Si, Co at a substitutional site, charge -1, spin 1, about Cs symmetry, nucleus: Si with 4 Si at 2.34 to 2.36 Å, 5.93 Å from the atom with the most spin | r2SCAN on HSE06 geometries (remark: the isotropic part lacks core polarization) | isotropic hyperfine constant a(²⁹Si) -10.6 MHz | ²⁹Si dipolar hyperfine coupling T (A∥ = a_iso + 2T) -1.27 MHz